Crystal; Space group; Case; Theory; Remark; Result; experimental value
B1 InN; -; -; DFT-PBE; -; density of electronic states g(E) within roughly 0.2 eV on either side of the Fermi level 0.014 states/eV per atom; -
Fe₂PtPd; Pmm2, no. 25; spins alternating (010) planes; DFT (LDA); -; "density of electronic states g(E) within roughly 0.4 eV on either side of the Fermi level 1.473 states/eV per atom; spin polarization near the Fermi level -14.38 %; largest on-site spin moment 2.843 Bohr magnetons"; -
CuBiO2; R-3m; -; DFT (LDA); -; mean atomic volume 13 Å³ per atom; -
Na₃TaNb₂O₉; Cm, no. 8; -; HSE06@PBE; -; theoretical minimum vertical band gap 4.375 eV; -
La3Ti2CoO9; P4/mmm; at 16 GPa; PET-OMat-S (machine-learned potential); -; mean atomic volume 11 Å³ per atom; -
1T-HfSe₂; P3̄m1, no. 164; -1.5% biaxial strain in the (0001) plane; rev-vdW-DF2; -; "E_strain 5.187 meV/atom; ⟨σ∥⟩ (tension positive) -2.251 GPa"; -
GaAs; -; -; GW (G0W0@LDA); -; theoretical band gap Eg 1.0 eV; band gap 1.42 eV (300 K, bulk)
ScZnAlO₄; R3m, no. 160; -2% biaxial strain in the (0001) plane; MACE-MPA-0 (machine-learned potential); without LO-TO splitting; top zone-centre optical mode 660 1/cm; -
Sb₂SeTe₂; R3m, no. 160; +2% uniaxial strain along [11-20]; r2SCAN+D3(BJ); -; "E_strain 2.126 meV/atom; σ_uniaxial (tensile > 0) 1.111 GPa"; -
TiRu₃O₈; Immm, no. 71; +1.6% biaxial strain in the (001) plane; DFT-r2SCAN; -; "density of electronic states g(E) within roughly 0.4 eV on either side of the Fermi level 0.656 states/eV per atom; ⟨σ∥⟩ (tension positive) 9.031 GPa"; -
NaHF₂; R3̄m, no. 166; -; r2SCANh; -; theoretical minimum vertical band gap 8.798 eV; -
Al₇As₆Sb; I4̄m2, no. 119; -; DFT-PBEsol; doubtful; mh* (harmonic average over directions) 0.273 mₑ; -
KHgCl₃; Pm3̄m, no. 221; -; DFT-PBE; -; "density ρ 3.776 g/cc; mean distance to the closest neighbouring atom 2.891 Å; lattice parameter along the a axis 5.339 Å; Hg-site bond length averaged over the 6 nearest neighbours 2.669 Å"; -
TbCuIn; P6̄2m, no. 189; -2.25% biaxial strain in the (0001) plane; DFT-PBEsol; -; net magnetic moment μ 2.0 Bohr magnetons per atom; -
WS₂; -; 2D sheet, +1% biaxial strain in its plane; DFT-HSE06; -; theoretical minimum vertical band gap 2.264 eV; -
GaAlNSb; P3m1, no. 156; -; DFT-PBEsol; -; E_f -0.1 eV atom⁻¹; -